Simulation summary

1. O vacancy with added NH near the interface of amorphous HfO$_{2}$ on amorphous In$_{2}$O$_{3}$, d$_{int}$ = 5.4 Å (in a-HfO$_{2}$, from interface #1): TASK (remark: one site in one model; a metastable level in HSE06; the passivant doesn't stay bonded at the defect; a nearby site is lower; a lower state of another sort isn't counted; includes a wider rearrangement of the stack; the same calculation in HSE06 missed its lab check) +3/+2 CTL referenced to the VBM of amorphous In$_{2}$O$_{3}$ 0.83 eV, +2/+1 CTL referenced to the VBM of amorphous In$_{2}$O$_{3}$ 0.64 eV